DFT results

slab model of the orthorhombic Pca21 HfO2 (101) surface (free-standing, 8 cation layers), polar axis along c, 1×2 cell, OH⁻ added to the positive face and H⁺ to the negative face, 3 of each per 73 Å² cell by r²SCAN+rVV10 (remark: not checked against measurements) → average Bader charge per cation in cation layer 7 from the P+ surface 2.65 e, average Bader charge per cation in cation layer 8 from the P+ surface 2.60 e
slab model of the orthorhombic Pca21 Hf0.5Zr0.5O2 (101) surface (free-standing, 10 cation layers), [001] polar axis, Hf and Zr on alternating atomic planes, pristine surfaces by r²SCAN+rVV10 (remark: not checked against measurements) → average Bader charge per cation in cation layer 7 from the P+ surface 2.67 e, average Bader charge per cation in cation layer 8 from the P+ surface 2.68 e, average Bader charge per cation in cation layer 9 from the P+ surface 2.65 e, average Bader charge per cation in cation layer 10 from the P+ surface 2.59 e
a free-standing (111) film of 8 cation layers cut from polar orthorhombic (Pca21) ZrO2, polar axis c, in-plane lattice relaxed, with areas as cut, bare by r²SCAN+rVV10 (remark: not checked against measurements) → average Bader charge per cation in cation layer 7 from the P+ surface 2.69 e, average Bader charge per cation in cation layer 8 from the P+ surface 2.65 e